Simulation summary

At the DFT (PBEsol) level, Cs₃ReO₄ (I-42m) (remark: doubtful) shows a mean electron effective mass of 0.94 electron masses.

According to AK13, NSe (P2₁/c) has a mean electron effective mass of 1.00 electron masses.

At the rSCAN level, BaSrZr2O6 (Imm2) (-2% uniaxial strain along [100]) shows a mean electron effective mass of 0.67 electron masses.

At the HSE06+D3 level, C₄H₅BrClN₃ (P-1) ((001) biaxial strain, ε = +1.5%) shows a mean electron effective mass of 3.35 electron masses.

At the mTASK level, C₁₄H₂₄Pb₂ (C2/m) (remark: doubtful) shows a mean electron effective mass of 4.57 electron masses.

According to DFT (PBEsol), Ba3Sc2Bi4 (C2/m) (+1.5% biaxial strain in the (100) plane) (remark: doubtful: the gap is so narrow that the bands may be inverted) has a mean electron effective mass of 0.68 electron masses.

At the SCAN+rVV10 level, C₂₂H₃₂O₄ (P-1) shows a mean electron effective mass of 1.00 electron masses.

At the rev-vdW-DF2 level, Hf3ZrS8 (R-3m) (+1.2% uniaxial strain along [1-100]) shows a mean electron effective mass of 0.45 electron masses.

At the r2SCAN-L level, ZrTiPd2Si2 (R3m) (+2.4% biaxial strain in the (11-20) plane) (remark: doubtful) shows a mean electron effective mass of 1.25 electron masses.

According to r2SCAN meta-GGA, Y2SeO6 (I-42m) (on the lattice of Y2SO6) has a mean electron effective mass of 0.74 electron masses.

At the r2SCAN+D3(BJ) level, In4Ga2Se5S (P3m1) (at 4 GPa) shows a mean electron effective mass of 0.13 electron masses.

According to SOGGA, C₂H₇N₃S₂ (P-1) has a mean electron effective mass of 1.62 electron masses.